[RPBE] interphase-boundary diffusion of Pd along coincidence-matched Cu(111)/N-terminated WC-prototype TaN(0001), periodic interface cell with 4:3 surface cells, 30° between the lattices, TaN strain -0.6% × -0.6% (remark: the same calculation in r2SCAN missed its lab check; an idealized interface): segregation energy, E_seg, with respect to the most stable bulk site in Cu (negative for attraction) = -0.04 eV